Calculated properties

| crystal | symmetry | case | method | result | lab value |
|---|---|---|---|---|---|
| NaSrAuHgAs2 | Pmma | - | DFT (PBEsol) | theoretical density 7.46 g/cm3; E_compound − E_competing phases 45 meV/atom; density of states at the Fermi energy 0.05 per eV per atom | - |
| CaSiAs2S6 | Cm | - | DFT (r2SCAN) | theoretical density 2.51 g/cm3; E_compound − E_competing phases 97 meV/atom; energy of cohesion 3.74 eV per atom | - |
| MnCoRu6 | Pmm2 | - | DFT (r2SCAN) | theoretical density 11.27 g/cm3; E_compound − E_competing phases 85 meV/atom; energy of cohesion 5.68 eV per atom; density of states at the Fermi energy 0.62 per eV per atom | - |
| Zr2Te5 | C2/m | - | r2SCAN+rVV10 | theoretical density 6.88 g/cm3; E_compound − E_competing phases 14 meV/atom; energy of cohesion 4.41 eV per atom; density of states at the Fermi energy 0.20 per eV per atom | - |
| Y3RuSb4 | P63/mmc | - | r2SCAN+rVV10 | theoretical density 6.66 g/cm3; E_compound − E_competing phases 78 meV/atom; energy of cohesion 4.89 eV per atom; density of states at the Fermi energy 0.35 per eV per atom | - |
| Ba9B60O20 | C2 | - | DFT (r2SCAN) | theoretical density 4.12 g/cm3; E_compound − E_competing phases 48 meV/atom; energy of cohesion 6.31 eV per atom | - |
| Mo2SiO6 | C2/m | - | DFT (r2SCAN) | theoretical density 6.14 g/cm3; E_compound − E_competing phases 164 meV/atom; energy of cohesion 5.91 eV per atom; density of states at the Fermi energy 0.26 per eV per atom | - |
| AlHTe | P21/c | - | r2SCAN+rVV10 | theoretical density 4.18 g/cm3; E_compound − E_competing phases 5 meV/atom; energy of cohesion 3.18 eV per atom | - |
| Hf4CrC5 | I4/m | - | DFT (r2SCAN) | theoretical density 11.50 g/cm3; E_compound − E_competing phases 116 meV/atom; energy of cohesion 7.45 eV per atom; density of states at the Fermi energy 0.32 per eV per atom | - |
| ScAs3S6 | R-3m | - | r2SCAN+rVV10 | theoretical density 3.95 g/cm3; E_compound − E_competing phases 201 meV/atom; energy of cohesion 3.67 eV per atom; density of states at the Fermi energy 0.04 per eV per atom | - |
| LiGeSe | P-3m1 | - | r2SCAN+rVV10 | theoretical density 3.97 g/cm3; E_compound − E_competing phases 72 meV/atom; energy of cohesion 3.54 eV per atom; density of states at the Fermi energy 0.02 per eV per atom | - |
| Cu3O4 | Fm-3m | - | DFT (r2SCAN) | theoretical density 4.83 g/cm3; E_compound − E_competing phases 179 meV/atom; energy of cohesion 3.78 eV per atom; density of states at the Fermi energy 0.30 per eV per atom | - |
| hexagonal MnTe | - | - | r2SCAN+rVV10 | theoretical density 6.28 g/cm3; E_compound − E_competing phases 12 meV/atom; energy of cohesion 3.52 eV per atom | density = 6 g/cm³ (hexagonal, 298 K), cohesive energy = 585 kJ/mol (heats of formation) |
| GaAl2MoTe6 | P1 | - | r2SCAN+rVV10 | theoretical density 5.40 g/cm3; E_compound − E_competing phases 41 meV/atom; energy of cohesion 3.55 eV per atom | - |
| Cs2K2PtC2I2 | C2/m | - | r2SCAN+rVV10 | theoretical density 4.13 g/cm3; E_compound − E_competing phases 80 meV/atom; energy of cohesion 3.89 eV per atom | - |
| InSbTe | P-3m1 | - | r2SCAN+rVV10 | theoretical density 5.70 g/cm3; E_compound − E_competing phases 35 meV/atom; energy of cohesion 2.91 eV per atom; density of states at the Fermi energy 0.02 per eV per atom | - |
| BaNi2Cu2Au2ZnSn2 | I4/mmm | - | DFT (r2SCAN) | theoretical density 9.36 g/cm3; E_compound − E_competing phases 72 meV/atom; energy of cohesion 3.71 eV per atom; density of states at the Fermi energy 0.55 per eV per atom | - |
| ZrRu2O7 | P21/c | - | r2SCAN+rVV10 | theoretical density 6.18 g/cm3; E_compound − E_competing phases 36 meV/atom; energy of cohesion 5.79 eV per atom | - |
| V3BC2 | C2 | non-spin-polarized | DFT (r2SCAN) | theoretical density 5.57 g/cm3; energy of cohesion 6.57 eV per atom; density of states at the Fermi energy 0.445 per eV per atom | - |
| MgNiFeSnSe4 | P63mc | - | r2SCAN+rVV10 | theoretical density 5.92 g/cm3; E_compound − E_competing phases 118 meV/atom; energy of cohesion 3.80 eV per atom; density of states at the Fermi energy 0.07 per eV per atom | - |
| SrMo2O4 | Pmmn | - | DFT (r2SCAN) | theoretical density 6.50 g/cm3; energy of cohesion 5.66 eV per atom; density of states at the Fermi energy 0.288 per eV per atom | - |
| Cs26Al2P6Te7 | P-3 | - | SCAN | theoretical density 3.94 g/cm3 | - |
| CuIr2O5 | P63/mmc | - | DFT (r2SCAN) | theoretical density 9.77 g/cm3; E_compound − E_competing phases 294 meV/atom; energy of cohesion 4.65 eV per atom; density of states at the Fermi energy 0.49 per eV per atom | - |
| Ag2Zn2SiO5 | P1 | - | DFT (r2SCAN) | theoretical density 5.93 g/cm3; E_compound − E_competing phases 41 meV/atom; energy of cohesion 4.34 eV per atom; density of states at the Fermi energy 0.04 per eV per atom | - |